Simulation summary

formula; symmetry; case; functional; remark; result
uncovered (110) face of molybdenum; -; "band of the bend of NH bonded to C and two Mo (mixed with the bend of CH bonded to two C and Mo; the 3rd highest in wavenumber of 3 such; one mode per cell) at the reacting site after the step aniline → NHPh* + H* (aniline dissociates at a bond to H), A_cell = 1.1 nm²"; rev-vdW-DF2; "not checked against measurements; the product may have lower forms"; infrared intensity (per cell, field normal to the surface) 0.6 km/mol
reaction CH2NH* → CH2* + NH* on Al-terminated D0₂₃-ZrAl3(110); -; -; rev-vdW-DF2; not checked against measurements; reaction energy (each species adsorbed separately) -1.31 eV
V_N defect in the interface region of Al2SiO5 on GaN(0001); -; 4.1 Å deep in GaN from interface 1, the Ga-polar (0001) face of GaN in contact with Al2SiO5, 4-fold Ga coordinated; HSE06 hybrid DFT; one site in one model; "net spin moment (charge state 0) 1 μB; shortest distance across the vacancy, Ga-Ga (charge state 0) 2.93 Å; largest Hirshfeld spin of one atom, on Ga (charge state 0) 0.18 μB"
amorphous Si3N4 slab bearing 4.3 NH2 and 4.3 NH per square nanometer of surface; -; etch step (*N)2(*NH)SiF + HF(g) + H2O(g) → (*N)(*NH)SiF2 + *NH + H2O(g) (HF breaking the Si-N back bond (to *N), with H2O as the proton's relay), Si center, neighbors before reaction F (1.61 Å), N (1.70 Å), N (1.78 Å) and N (1.82 Å), scission of the 1.78 Å bond, 1.16 nm² cell; RPBE//r²SCAN+rVV10; "r2SCAN+rVV10 missed its lab check on barriers; a lower path may exist; its edge-sharing tetrahedra may be unusually reactive; one patch of a glass that a learned potential made; one site of one small amorphous model; the surface is metastable, as it has a lower form"; activation barrier (from the adsorbed state) 2.07 eV
bilayer of a-ZrO2 on top of a-Al2O3; -; "O atom (bonded to 3 Al at 1.81 to 1.83 Å; 2.4 Å from the defect's centre; 3.9 Å into the amorphous Al2O3 from the other interface) at an O vacancy (charge 0; 5.2 Å into the amorphous Al2O3 from the interface) in a stack"; HSE06 ΔSCF; "atoms' shifts narrowly missed their lab check; one small model of the interface; includes this model's interface dipole"; core-level O 1s binding-energy shift (relative to the mean line inside the amorphous ZrO2 without the defect) 0.98 eV
ZrC; Fm-3m; Mn migration by the vacancy mechanism, on Zr's site, paired with a vacancy of Zr, rich limits set by the pure elements or spontaneous vacancies, ignoring other compounds; r2SCAN meta-GGA; "this method missed its lab check; a lower path may be missing; diffusion in real samples may be far faster"; "activation energy of diffusion with equilibrium vacancies (Zr-rich) 10.99 eV; activation energy of diffusion with equilibrium vacancies (C-rich) 9.85 eV"
uncovered (111) face of aluminum; -; "band of the antisymmetric Mo-Cl stretch of Cl bonded to Al and Mo (mixed with the antisymmetric Al-Mo stretch of Mo bonded to four Al and four Cl; Al-Cl stretch of Cl bonded to Al and Mo; one mode per cell) at the reacting site after the step MoCl5 → MoCl4* + Cl*, A_cell = 1.1 nm²"; DFT (PBEsol); "not checked against measurements; the product may have lower forms"; infrared intensity (per cell, field normal to the surface) 0.0 km/mol
freestanding ZrO2 membrane with (100) faces and 6 cation layers, derived from the antipolar orthorhombic Pbca polymorph; -; indexed with a = 10.1 Å, b = 5.3 Å, c = 5.1 Å, coverage of 1 H2O per 27 Å² on each surface; r²SCAN on r²SCAN+rVV10 geometries; "the same calculation in r2SCAN+rVV10 missed its lab check; the bare film is only metastable"; energy change from the bare film (per H2O taken up, negative if favorable) -1.789 eV
adsorbate-free GaSb(110); -; recoil ejection of Ga from the surface, Ga atom 0.77 Å below the topmost atom, with 3 Ga-Sb bonds to the surface, recoil along the outward surface normal, 1.58 nm² cell, 0 K; HSE06 on r²SCAN geometries; not checked against measurements; frozen-atom removal energy (to take neutral Ga far away with every atom frozen) 4.99 eV
gas-phase protolysis Pt(CH3)2(cod) + CH3CH(CH3)OH → Pt(CH3CH(CH3)O)(CH3)(cod) + CH4; -; cod: 1,5-cyclooctadiene; ωB97X-D3(BJ); -; "Pt-O distance (new bond in the first product) 1.97 Å; Pt-O Mayer bond order (new bond in the first product) 0.69; Hirshfeld charge on the Pt in the first product 0.44 e; H-C distance (new bond in the second product) 1.10 Å; H-C Mayer bond order (new bond in the second product) 1.00"
4H-SiC; P63mc; Mg on Si's site next to O on C's site, 4H polytype, charge -1, spin 1/2, on the hexagonal site of C and the quasi-cubic site of Si, about Cs symmetry, nucleus: O with 2 Si at 1.75 Å and 1 Mg at 2.05 Å, part of the defect, 2.59 Å from the atom with the most spin; HSE06 hybrid DFT; -; net p spin on the atom (in its PAW sphere) 0.014 electrons
gas-phase formation of Ga(OH)3 and CH4 from Ga(CH3)(OH)2 and H2O by protonolysis; -; -; CCSD(T)//ωB97X-D3(BJ); -; reaction enthalpy at 298 K -57.1 kJ/mol
Al-Sc compound Al3Sc; Pm-3m, #221; Zn randomly substituted for Al, 12.0 defects per 100 lattice sites, i.e. 16% of the Al sublattice; LDA on PBEsol geometries; -; density of states at the Fermi level 0.34 states/(eV atom)
monoclinic HfO2; -; pair made of Si substituting for Hf and C substituting for O, on O bonded to 3 Hf at 2.08 Å on average, magnetization 1 μB per cell at charge +3 and 0 μB per cell at charge +2; r²SCAN + one-dimensional multiphonon theory with HSE06 coupling; "it has rearranged away from the named sites; other routes probably dominate; such values missed their lab check badly, and real capture can be far faster"; direct multiphonon capture cross-section at 300 K (electron capture at charge +3) 1.8e-17 cm²
clean Ir(111) single-crystal surface; -; ordered monolayer of the sulfonic acid C6H6O3S (R-SO3H → RSO3* + ½ H2, R = phenyl); r²SCAN+rVV10 on rev-vdW-DF2 geometries; this kind of calculation missed its lab check; packing density with the lowest energy per molecule (out of 3.93, 4.49 and 5.24) 5.24 molecules/nm²
an O vacancy near the interface of Al2O3 on cation-terminated In0.5Ga0.5As(001); -; 1.0 Å into the amorphous Al2O3 from interface 1, the upper cation-terminated (001) face of In0.5Ga0.5As against Al2O3, total charge 0, reaction: the O vacancy + H2 → 2 H on its cations; r²SCAN+rVV10 + transition-state theory with a kT/h prefactor; "one path at one site in one model; not checked against measurements"; "log10 of the zero-point-corrected forward rate per second (at 125 °C) 9.5; log10 of the zero-point-corrected forward rate per second (at 400 °C) 11.1; log10 of the zero-point-corrected reverse rate per second (at 125 °C) -7.3; log10 of the zero-point-corrected reverse rate per second (at 400 °C) 1.2"
pristine TiN (100) facet; -; "N atom (in C4H10N; bonded to H and C, and to Ti of the surface) of the adsorbed product of the step SiH2(NHtBu)2 → SiH2(NHtBu)* + NHtBu*, at a coverage of 0.86/nm²"; RPBE ΔSCF on r²SCAN+rVV10 geometries; "not checked against measurements; the program warned about the relaxation's electronic state; the product may have lower forms; the hole is probably overscreened in this small cell"; core-level N 1s binding-energy shift (relative to N bonded to H, C and Si in gaseous SiH2(NHtBu)2, after adding the adsorbate-free surface's work function) -3.22 eV
bilayer heterojunction with a SnS2 top layer and a polar CuBiP2S6 bottom layer; -; √3×√3 matched to 1×1, rotated by 30°, polar layer strained for commensurability, going from polar dipole away from SnS2 to polar dipole toward it; optB86b-vdW; not checked against measurements; "change in energy -1.17 meV/Å²; change in the electrostatic potential step (vacuum above minus below) 0.599 V; change in the conduction band offset (SnS2's edge minus the polar layer's) -0.346 eV; change in the mean electrostatic potential at SnS2's atoms relative to the polar layer's 0.339 V"
the aqueous cleavage of the Si-O bond of Si(OH)2F-OSi(OH)3 (a cluster model of SiO2) by HF2⁻; -; 4 further explicit waters, etchant at 1 mol/L, associative path; ωB97M-V/SMD//B3LYP-D4; "this method missed its lab check; the change with temperature is unreliable; the vibrations don't confirm a saddle"; "Gibbs energy barrier at 80 °C (largest rise from the reactants or any minimum reached first) 42.3 kJ/mol; log10 of the Eyring rate per bond in s⁻¹ (80 °C, 1 mol/L of etchant) 6.6"
AlN (aluminum nitride); -; P substituting for Al, μ_tot(q = -1) = 1 μB, μ_tot(q = -2) = 0 μB; HISS + one-dimensional multiphonon theory with HSE06 coupling; "one charge is never the lowest (negative U); such values missed their lab check badly, and real capture can be far faster"; direct multiphonon capture cross-section at 300 K (electron capture at charge -1) 3e-18 cm²
single Ni_Si substitutional defect in the first atomic layer of C54-TiSi2(131) with mixed Si/Ti termination; -; lattice constants ordered a < b < c, nickel displaced from the site upon relaxation; BEEF-vdW on rescaled rev-vdW-DF2 geometries; the same calculation in rev-vdW-DF2 missed its lab check on pure metals; "substitution energy (Ni taken from ferromagnetic solid Ni, Si returned to solid Si) 0.80 eV; segregation energy (from the like site 4.6 Å deep, negative if this site is favored) -0.33 eV"
gaseous SCl; -; name: sulfur monochloride; G0W0@ωB97X-D3(BJ)//ωB97X-D3(BJ); not checked against measurements; "binding energy of occupied level 1 (counted from the highest, with levels of like energy grouped) 9.7 eV; binding energy of occupied level 2 (counted from the highest, with levels of like energy grouped) 10.1 eV; binding energy of occupied level 3 (counted from the highest, with levels of like energy grouped) 11.0 eV; binding energy of occupied level 4 (counted from the highest, with levels of like energy grouped) 13.2 eV; binding energy of occupied level 5 (counted from the highest, with levels of like energy grouped) 13.8 eV; binding energy of occupied level 6 (counted from the highest, with levels of like energy grouped) 14.3 eV"
HfSi2 (hafnium silicide); Cmcm, #63; unsupported Ø 0.82 nm nanowire with [100] axial orientation, made, 12 atoms/cell, cell formula Hf4Si8; PBEsol on rescaled r²SCAN geometries; "not checked against measurements; partly reconstructed from the ideal cut"; "excess energy over the bulk crystal (0 K) 1.079 eV/atom; excess energy per nominal surface area (0 K) 2.22 J/m²"
hexagonal La2O3; -; O self-interstitial, N↑ − N↓ equivalent to 0 μB at q = 0 and 1 μB at q = -1, higher-lying local minimum at q = -1; HSE06 hybrid DFT; "one charge is never the lowest (negative U); from an extrapolated curve; such barriers missed their lab check, and real ones can be far lower"; "classical capture barrier from the configuration-coordinate curves (electron capture at charge 0) 0.12 eV; Marcus capture barrier (electron capture at charge 0) 0.13 eV"